We ran r2SCAN on a neutral Co vacancy in ThCoSi3 (space group I4mm) (25-atom cell, from the pure elements) and found that its ΔE_f is 2.93 eV.
We ran PBEsol on the (0001) surface of rhombohedral Sb (space group R3̄m) (d_slab = 14.7 Å) (remark: doubtful: the k-mesh, or the interpolation on it, may be too coarse) and found that its average DOS within approximately ±0.2 eV of the Fermi level is 0.129 states/eV per atom.
When Zn incorporated on the Ga sublattice (Zn_{Ga}) in Ga₂Fe₆C (space group P4/mmm) (with 25% zinc) is calculated with PBEsol, the average DOS within approximately ±0.4 eV of the Fermi level is 0.815 states/eV per atom, the spin polarization near the Fermi level is -47.47 %, the M_tot per cell is 21.17 μ_B and the maximum site-projected spin moment is 2.243 μ_B.
When Ga₈InAlSb₁₀ (space group Pm) is calculated with PBEsol, the volume per atom is 29.3 A^3/atom.
We ran r²SCAN+D3(BJ) on a sheet of In2TeSe (space group Cm) (2 layers) (remark: doubtful) and found that its ionization potential is 5.44 eV.
We ran WC on a 2D sheet of ordered Mg₀.₅Cd₀.₅Cl₂ (space group C2/m) (2L) and found that its electron affinity χ is 3.88 eV.
We ran r2SCAN on a 2D sheet of Si₂Ge₂H and found that its ionization potential is 4.49 eV.
When the (111) surface of NaTl-type ZnLi (d_slab = 14.0 Å) is calculated with PBEsol, the average DOS within approximately ±0.2 eV of the Fermi level is 0.402 states/eV per atom.
We ran MACE-MPA-0 (machine-learned potential) on the (110) surface of L21 AlRu₂Ti (d_slab = 4.3 Å) and found that its surface energy per unit area is 2.29 J/m².
When the (100) surface of In₃P₂As (space group I4̄m2) (d_slab = 6.4 Å) is calculated with HSE06@PBE, the ionization potential is 5.45 eV.
When the (110) surface of CsCl-type RhMg (space group Pm3̄m) (d_slab = 6.5 Å) is calculated with PBEsol, the E_vac − E_F is 4.42 eV.
When neutral interstitial N (Nᵢ) in Ta₄N₅ (space group I4/m) (Ta-rich environment, 36 atoms per supercell) is calculated with LDA (remark: doubtful: it includes the strain energy of another functional's geometry), the ΔE_f is 4.35 eV.